Simulation summary

Task: estimate the r²SCAN result for wurtzite Al0.67Sc0.33N with Zn on 4.17% of the cation sites and Hf on 4.17% of the cation sites (stress-free, one quasi-random Al28Sc16Hf2Zn2N48 cell) (remark: not checked against measurements).
Answer: cell length a 3.294 Å and c 5.024 Å

Task: estimate the r²SCAN result for Ni2SnP (Pnma) (axes b < c < a).
Answer: cell length a 12.934 Å, length of lattice vector b 3.556 Å and lattice constant c 5.045 Å

Q: What does PBEsol give for layered hexagonal (held flat) GaN with O on 12.5% of the anion sites and compensating vacancies on 4.17% of the cation sites (stress-free, Ga46N42O6 cell) (remark: not checked against measurements)?
A: The cell length a is 3.311 Å and the c is 4.668 Å.

Q: What does LDA give for perovskite CaZrO3 ((110) film at 0% biaxial strain, space group P-1, pseudocubic axes a ≤ b) (remark: not checked against measurements)?
A: The a-axis length is 3.948 Å, the length of lattice vector b is 3.961 Å, the lattice constant c is 3.954 Å, the cell volume divided by the number of formula units is 61.81 Å^3, the mean bridging-anion bond angle between neighbouring octahedra is 144.1 degrees and the maximum lattice angle deviation from 90° is 1.0 degrees.

Task: estimate the LDA result for perovskite SrTiO3 with 1 Hf for Ti in 4 formula units ((110) film at 0% biaxial strain, space group P1, pseudocubic axes a ≤ b) (remark: not checked against measurements; for one orientation of the dopants).
Answer: a-axis length 3.890 Å, length of lattice vector b 3.909 Å, lattice constant c 3.903 Å, cell volume divided by the number of formula units 59.34 Å^3, mean bridging-anion bond angle between neighbouring octahedra 165.7 degrees and maximum lattice angle deviation from 90° 0.2 degrees

Q: What does PBEsol give for perovskite SrTiO3:Ba (1 Ba_Sr per 4 f.u.) ((001) film at -3% biaxial strain, space group Cmm2, pseudocubic axes a ≤ b) (remark: not checked against measurements; for one orientation of the dopants)?
A: The a-axis length is 3.800 Å, the length of lattice vector b is 3.800 Å, the lattice constant c is 4.076 Å, the cell volume divided by the number of formula units is 58.86 Å^3 and the mean bridging-anion bond angle between neighbouring octahedra is 169.6 degrees.

Task: estimate the r2SCAN+rVV10 result for charge-compensated Al/Sc co-doped polar orthorhombic Hf0.5Zr0.5O2 (Pca2_1) with Al on 6.25% and Sc on 6.25% of cation sites and vacancies on 3.12% of O sites (no applied stress, one SQS realization with cell contents Hf14Zr14Al2Sc2O62) (remark: not checked against measurements; a more distorted form of the stress-free polar phase is lower).
Answer: cell length a 5.212 Å, unit-cell dimension along the b axis 5.032 Å and c 5.041 Å

Task: estimate the r2SCAN+rVV10 result for Cr-substituted AlN in the rocksalt structure (Cr cation-site fraction 4.17%) (no applied stress, one SQS realization with cell contents Al46Cr2N48) (remark: not checked against measurements).
Answer: cell length a 4.040 Å